Computed values

According to RPBE//rev-vdW-DF2, the SiHCH3 adsorbate on the Si termination of hexagonal MoSi2(10-11) (remark: the same calculation in rev-vdW-DF2 missed its lab check) has a formation energy referenced to gas-phase CH4, SiH4 and H2 of -0.03 eV. According to DFT-HSE06, missing oxygen atom in the amorphous InGaZnO4 network (mean over 3 sites with 1 In + 2 Ga + 1 Zn around the O site, Fermi level at the conduction band minimum, against ½O2) (remark: a learned potential made the glass; not checked against measurements) has a formation energy at charge +2 of 3.41 eV.